DFT results

r²SCAN+SOC run on InBi (#187), Sn substitutional on In, on 1 of 18 sublattice sites (remark: doubtful: the cells may differ in a second way, such as a distortion that only some of them made, so their differences needn't come from the stated change) finished: DOS within ~0.4 eV of EF = 0.498 states/eV per atom
vdW-DF-cx run on CaPtCuGa2 (#119), (100) slab, 6.2 Å thick film finished: DOS within ~0.2 eV of EF = 0.479 states/eV per atom
PET-MAD-S 1.6 (machine-learned potential) run on Cs2TcFCl5 (#107) finished: formation energy from the elements = -1.73 eV/atom
DFT-PBEsol run on Sr2Mg4Sn3Ge (#21) finished: DOS within ~0.4 eV of EF = 0.252 states/eV per atom
DFT-PBEsol run on K3Cu2F7 (#139), neutral K-site vacancy (12-fold site), 24-atom host supercell, chemical potentials taken from the elemental phases (remark: doubtful) finished: formation enthalpy = 4.41 eV
DFT-PBEsol run on Cu3Sn (#194), (10-10) slab, 9.5 Å thick film finished: electron work function = 4.41 eV
DFT-PBEsol run on MgCdZnS3 (#8) finished: bulk modulus B0 = 65 GPa
HSEsol run on Mg2CdHgSe4 (P3m1), (11-20) surface, 4.3 Å film finished: VBM depth below vacuum = 6.56 eV
DFT-r2SCAN run on PuNi5 (#191) finished: DOS within ~0.4 eV of EF = 1.287 states/eV per atom, spin polarization around the Fermi energy = 6.85 %, largest single-site spin moment (m_max) = 4.482 Bohr magnetons
DFT-r2SCAN run on Al5As3Sb2 (R3m), (11-20) surface, 4.1 Å film finished: surface energy σ = 0.57 J m⁻²
DFT-r2SCAN run on SnGeBi4Te8 (#10) (remark: doubtful: it includes the strain energy of another functional's geometry) finished: formation energy from the elements = -0.22 eV/atom
PBEsol+SOC run on Co5Pd (P-3m1), Ag substituting for Pd, 25% Ag finished: DOS within ~0.4 eV of EF = 0.958 states/eV per atom, total spin magnetic moment of the cell = 33.53 Bohr magnetons, largest single-site spin moment (m_max) = 1.777 Bohr magnetons, largest orbital moment magnitude on any atom = 0.087 Bohr magnetons
DFT-HSE06 run on kaliochalcite (KH3Cu2S2O10), neutral O-site vacancy (site 4 of 4), simulation box of 36 atoms finished: theoretical energy gap between occupied and unoccupied states = 2.575 eV, total spin magnetic moment of the cell = 4 Bohr magnetons, largest single-site spin moment (m_max) = 0.808 Bohr magnetons
mBEEF run on ZrNi2Si2 (I4/mmm), Ga substituting for Ni, 1 in 10 (remark: doubtful: it includes the strain energy of another functional's geometry) finished: ΔE_sub = 1.39 eV
r²SCAN+SOC run on Ti5Mo (#2), (110) slab, 5.3 Å thick film finished: electron work function = 3.78 eV
DFT-HSE06 run on InGa5P6 (#6), neutral Ga-site vacancy (site 2 of 5), simulation box of 24 atoms (remark: doubtful: the moment doesn't fit the electron count, so bands are partly filled on this k-mesh) finished: theoretical widest band gap in the vicinity of the Fermi level = 1.033 eV, theoretical energy gap between occupied and unoccupied states = 0.000 eV, total spin magnetic moment of the cell = 1.25 Bohr magnetons, largest single-site spin moment (m_max) = 0.262 Bohr magnetons